Computed values

| Compound | Symmetry | Theory | Remark | Mixing enthalpy with respect to R-3m PbIn2O4 and R-3m BaIn2O4 [meV/atom] |
|---|---|---|---|---|
| barium lead indium oxide BaPbIn4O8 | P2/m, no. 10 | BEEF-vdW | doubtful: it includes the strain energy of another functional's geometry | -5.957 |